Calculated properties

1. a-InGaZnO<sub>4</sub> (low density, 5.24 g/cc), O atom (bonded to 2 In, 1 Ga and 1 Zn; 3.88 Å from the defect) at interstitial H (charge +1; as a hydroxyl; nearest metals In at 2.4 Å, In at 2.6 Å, Ga at 2.9 Å, Ga at 3.0 Å and Zn at 3.2 Å): LAK on r²SCAN geometries (remark: such values missed their lab check; a learned potential made the glass) quadrupole coupling C_Q of ¹⁷O -1.97 MHz
2. α-quartz silicon(IV) oxide (space group P3<sub>2</sub>21), C interstitial (C<sub>i</sub>), charge +1, spin 1/2, about C1 symmetry, nucleus: Si with 3 O at 1.58 Å and 1 C at 1.97 Å, 2.69 Å from the atom with the most spin: r²SCAN on HSE06 geometries (remark: a lower, rearranged state exists) net spin on the atom (in its Voronoi cell) 0.096 electrons
3. CH<sub>3</sub>NCO adsorbed on the Ru (10-11) facet: detailed balance with unit sticking on RPBE//rev-vdW-DF2 (remark: the same calculation in rev-vdW-DF2 missed its lab check on binding energies) log10 of the desorption rate constant in s⁻¹ (200 °C) 7.3, log10 of the desorption rate constant in s⁻¹ (300 °C) 9.1, log10 of the desorption rate constant in s⁻¹ (400 °C) 10.4
4. the reaction (CH3)3CNH* + O* → (CH3)3CN* + OH* on Mo(110): rev-vdW-DF2 (remark: this method missed its lab check) activation barrier from the separately adsorbed reactants 0.94 eV
5. a free-standing (011) film of 8 cation layers cut from monoclinic (P21/c) HfO2, with 3 HCl taken up on each face per 37 Å² cell: r²SCAN+rVV10 (remark: not checked against measurements; some molecules are loosely bound and turn easily; sensitive to the arrangement of H; the k-mesh can miss a band edge) electron affinity (from the bulk band edge, mean of both faces) 4.22 eV
6. otherwise H-passivated Si(001)-2×1 surface with rebonded SB steps, reaction P(SiH3)3(g) → P(SiH3)2* + SiH3* (dissociative adsorption) at two neighbouring rebonded atoms at a step's foot (bare Si and bare Si), 4.73 nm² slab cell: r²SCAN+rVV10 P-Si distance at the transition state (a bond that the reaction forms) 2.30 Å, Si-Si distance at the transition state (a bond that the reaction forms) 2.82 Å, P-Si distance at the transition state (a bond that the reaction breaks) 2.35 Å, lower bound on the transition state's imaginary frequency 51 cm-1